- monoclinic SrMgO$_4$ [C2]: r²SCAN conduction-band effective mass 1.48 m₀
- monoclinic La$_4$ZnCd$_2$HgSi$_4$ [C2], at 1.5 GPa: r²SCAN density of states within about 0.4 eV of the Fermi energy 0.545 states/eV per atom
- L12 Ni$_3$Sn [Pm$\bar{3}$m], -0.5% (001) biaxial strain: GGA-PBEsol (remark: doubtful: the average over energy may be far from the value at the Fermi level itself, and can even change the other way) density of states within about 0.2 eV of the Fermi energy 0.694 states/eV per atom
- orthorhombic ordered InP$_{0.6}$Sb$_{0.4}$ [Imm2], +3% (001) biaxial strain: r²SCAN ΔE vs. the undeformed cell 11.82 meV/atom, mean in-plane stress (negative in compression) 2.112 GPa
- cubic TaCo$_2$ [Fd$\bar{3}$m], -1.5% (001) biaxial strain: HSE density of states within about 0.2 eV of the Fermi energy 0.604 states/eV per atom, spin polarisation of the electronic states near the Fermi level 41.18 %, largest local magnetic moment (spin contribution) 1.851 μ_B
- monoclinic Ba$_3$Al$_2$In$_4$ [C2/m]: GGA-PBEsol crystal density 5.511 g/cm3, average nearest-neighbor distance 3.035 angstrom, unit cell dimension a 12.09 angstrom, lattice constant b 4.994 angstrom, c lattice constant 9.575 angstrom, lattice angle β of the conventional cell 105.4 °
- Zr5Ti3Co2Ag6 [I4mm], at 5 GPa: GGA-PBEsol (remark: doubtful) net magnetization 0.1 μB per atom
- rhombohedral BaMgAgGa [R3m], ε_[0001] = +1.2%, uniaxial: r²SCAN cell volume per atom 29 Å^3/atom
- triclinic ZrTi$_2$Pt$_2$NiGe$_3$ [P1], ordered, space group P1, 56% unlike pairs: HSE crystal density 9.165 g/cm3, average nearest-neighbor distance 2.489 angstrom, unit cell dimension a 7.228 angstrom, lattice constant b 7.238 angstrom, c lattice constant 7.245 angstrom
- trigonal Mg$_2$TiS$_4$ [P$\bar{3}$m1]: r²SCAN cell volume per atom 21 Å^3/atom
- TiS [P63/mmc], at 3 GPa: HSE theoretical VBM–CBM gap 0.0 eV
- monoclinic ordered ZnGa$_{0.5}$Al$_{0.5}$ [C2/m], +1.2% (001) biaxial strain: r²SCAN (remark: doubtful) ΔE vs. the undeformed cell 2.073 meV/atom
- In3S4 [Fd-3m]: GGA-PBEsol density of states within about 0.4 eV of the Fermi energy 0.327 states/eV per atom
- cubic BaAlBr$_6$ [Fm$\bar{3}$m]: AM05 cell volume per atom 45 Å^3/atom
- orthorhombic C$_4$H$_{11}$NO$_2$S [Pmn2$_1$], +2.25% [100]/[001] shear strain: rev-vdW-DF2 theoretical minimum vertical band gap 6.419 eV
- MgCoPt2B [P4/mmm], on the lattice of MgCoNi2B: GGA-PBEsol elastic stiffness constant C$_{44}$ 105.4 GPa, largest local magnetic moment (spin contribution) 0.000 μ_B, VRH Poisson's ratio 0.342, polycrystalline longitudinal sound velocity 6.406 km/s, polycrystalline shear wave velocity 3.139 km/s, Debye temperature from elastic wave velocities 472.2 K
- BeHgSi2As4 [I-4]: HSE12s (remark: doubtful) conduction-band effective mass 0.46 m₀
- TaW2S6 [Cm], +0.8% uniaxial strain along [010]: r2SCAN+D3(BJ) unit cell dimension a 12.26 angstrom, lattice constant b 3.255 angstrom, c lattice constant 9.612 angstrom, crystal density 7.436 g/cm3, average nearest-neighbor distance 2.412 angstrom, shortest bond length from Ta to its first coordination sphere 2.440 angstrom
- orthorhombic InAl$_3$P$_3$Sb [Pmm2]: rev-vdW-DF2 (remark: without LO-TO splitting) highest Γ-point phonon frequency 415 cm⁻¹
- monoclinic InHOSe [P2$_1$/m]: EV93 conduction-band effective mass 0.23 m₀
- Hf4GaC2Te [P-6m2]: r²SCAN formation enthalpy -0.9 eV/atom
- C8H18N2O4 [C2/m], at 2 GPa: optB86b-vdW (remark: doubtful) hole effective mass (harmonic mean over directions) 3.878 m₀
- PrLi2In [Fm-3m]: SevenNet-l3i5 (machine-learned potential) polycrystalline longitudinal sound velocity 3.600 km/s, polycrystalline shear wave velocity 1.847 km/s, Debye temperature from elastic wave velocities 220.3 K
- rhombohedral Y$_3$InTe$_6$ [R3m]: r2SCAN+D3(BJ) formation enthalpy -1.3 eV/atom